First-principles data

crystal	case	theory	remark	result
single gas-phase pair of neutral Si and Zn atoms	lowest electronic state found, head-on collision, by centre-of-mass energy	scalar-relativistic MP2	not checked against measurements	minimum internuclear distance at a collision energy of 1000 eV 0.4666 Å; minimum internuclear distance at a collision energy of 3000 eV 0.3116 Å
single gas-phase pair of neutral Sc and Ti atoms	lowest electronic state found, head-on collision, by centre-of-mass energy	scalar-relativistic ωB97M-V	not checked against measurements	minimum internuclear distance at a collision energy of 1000 eV 0.486 Å; minimum internuclear distance at a collision energy of 3000 eV 0.3247 Å
an isolated pair of neutral Al and Bi atoms	lowest electronic state found, head-on collision, by centre-of-mass energy	scalar-relativistic CCSD(T)	not checked against measurements; lacks spin-orbit coupling, which matters here	minimum internuclear distance at a collision energy of 1 eV 1.992 Å; minimum internuclear distance at a collision energy of 3 eV 1.861 Å; minimum internuclear distance at a collision energy of 10 eV 1.634 Å; minimum internuclear distance at a collision energy of 30 eV 1.371 Å; minimum internuclear distance at a collision energy of 100 eV 1.074 Å
single gas-phase pair of neutral Sc and Pd atoms	lowest electronic state found, head-on collision, by centre-of-mass energy	scalar-relativistic PBE0	not checked against measurements	minimum internuclear distance at a collision energy of 1000 eV 0.591 Å; minimum internuclear distance at a collision energy of 3000 eV 0.4051 Å